Computed values

According to DFT-r2SCAN, monoclinic Sr2AgSn [P2_1/m] has an E_form of -0.54 eV per atom.
At the MACE-MPA-0 (machine-learned potential) level, trigonal Sn3Ge12Pb [P3m1] shows an E_form of 0.08 eV per atom.
At the LAK level, trigonal YSc2Te3 [P-3m1] (remark: doubtful: it includes the strain energy of another functional's geometry) shows an E_form of -1.11 eV per atom.
According to MACE-MPA-0 (machine-learned potential), tetragonal MnIr3Al2 [P4/mmm] (remark: not the ground state) has an E_form of -0.71 eV per atom.
At the DFT-PBEsol level, BaZnIn [C2/m] shows an E_form of -0.34 eV per atom.
According to DFT (LDA), tetragonal Li8In [I4/mmm] (remark: doubtful: it includes the strain energy of another functional's geometry) has an E_form of -0.13 eV per atom.
According to SevenNet-0 (machine-learned potential), tetragonal TiPtAu [I4mm] has an E_form of -0.71 eV per atom.
Experimentally, P4O6 (P21/m) has a formation enthalpy of -1640.1 kJ/mol, or -1.6998 eV/atom (298 K). At the MACE-MPA-0 (machine-learned potential) level, rhombohedral P2O3 [R3m] (remark: doubtful: it includes the strain energy of another functional's geometry) shows an E_form of -1.68 eV per atom.
According to DFT (LDA), orthorhombic TaMoTe4 [Amm2] (remark: doubtful: it includes the strain energy of another functional's geometry) has an E_form of -0.30 eV per atom.
According to rVV10, LaY4 [R-3m] (remark: doubtful: it includes the strain energy of another functional's geometry) has an E_form of 0.03 eV per atom.
According to DFT-r2SCAN, CsHgAlP2 [C2/m] has an E_form of -0.35 eV per atom.
According to optB88-vdW, monoclinic WInOBr4 [C2/m] (remark: doubtful: it includes the strain energy of another functional's geometry) has an E_form of -1.29 eV per atom.
At the DFT-HSE06 level, tetragonal Cs4KCuO2Se [P4/mmm] shows an E_form of -1.07 eV per atom.
At the DFT-r2SCAN level, monoclinic HfSc5Ru8In2 [P2/m] shows an E_form of -0.52 eV per atom.
According to DFT-PBEsol, cubic LiYRhSb [F-43m] has an E_form of -0.87 eV per atom.
According to DFT-HSE06, triclinic AlPS2Se2 [P1] has an E_form of -0.56 eV per atom.
At the DFT-PBEsol level, rhombohedral Cs2SrTe2O8 [R-3m] shows an E_form of -1.60 eV per atom.
At the DFT-PBEsol level, ludlamite H8Fe3P2O12 shows an E_form of -1.41 eV per atom.
At the RPA@r²SCAN level, WNi2Si2 [I4/mmm] shows an E_form of -0.11 eV per atom.
According to mBEEF, orthorhombic C8H4Cr2S8P2 [Cmce] (remark: doubtful: it includes the strain energy of another functional's geometry) has an E_form of 0.41 eV per atom.
According to DFT-PBEsol, tetragonal YB2C2 [P4/mbm] has an E_form of -0.50 eV per atom.
At the PET-MAD-S 1.6 (machine-learned potential) level, orthorhombic TiCu6Al5 [Cmmm] (remark: doubtful: it relaxed to a cell whose proportions differ from the given one's by over 8%) shows an E_form of -0.21 eV per atom.
At the r²SCAN+SOC level, tetragonal ScZr4TiSi4 [P4/m] shows an E_form of -0.89 eV per atom.
According to DFT-r2SCAN, triclinic ZnIn3AsTe4 [P1] (P1 site ordering, fraction of unlike pairs = 44%) has an E_form of -0.47 eV per atom.
At the MS-PBEl level, tetragonal V5Al4 [I4/mmm] (remark: doubtful: it includes the strain energy of another functional's geometry) shows an E_form of -0.19 eV per atom.
At the DFT-PBEsol level, YCuPb [P63/mmc] shows an E_form of -0.40 eV per atom.
At the SevenNet-l3i5 (machine-learned potential) level, Sr2ScNbO6 [P4/mcc] shows an E_form of -3.06 eV per atom.
At the DFT-HSE06 level, orthorhombic BaAgLiSe2 [Cmme] shows an E_form of -1.28 eV per atom.
At the rMS-RPBEl level, Ca3MgB16 [Pm] (remark: doubtful: it includes the strain energy of another functional's geometry) shows an E_form of -0.24 eV per atom.
At the DFT-HSE06 level, Nb2PtLi3 [Pmm2] (remark: doubtful: it includes the strain energy of another functional's geometry) shows an E_form of 0.13 eV per atom.
At the DFT (LDA) level, cubic Au4CuIn [F-43m] shows an E_form of 0.16 eV per atom.
At the DFT-HSE06 level, trigonal In2Ga3Al3As8 [P3m1] (P3m1 site ordering, fraction of unlike pairs = 0%) shows an E_form of -0.48 eV per atom.